DFT results

Within the study of doping limits (r2SCAN+rVV10, against HSE06's band edges), Ga2 Te3 in Cc is found to have an n-type doping limit below the conduction band minimum of 0.203 eV and an E_pin(p-type) − E_VBM of -0.24 eV.

Within r2SCAN, Ag1 K1 in R-3m is found to have a bulk modulus K of 8 GPa.

Within HSE06, O11 Sb4 Ta2 in P-1 is found to have a calculated E_gap of 3.86 eV.

Cs1 La1 S3 Zn1 in Cmcm was studied in r2SCAN+rVV10, where its minimum eigenvalue of the hole effective-mass tensor equals 0.83 m₀, its hole effective mass in the heaviest direction equals 11.4 m₀, its energy separation between the VBM and the opposite-spin valence band edge equals 0.00 eV and its separation ΔE between the top valence band and the next lower band at the hole band edge equals 0.03 eV.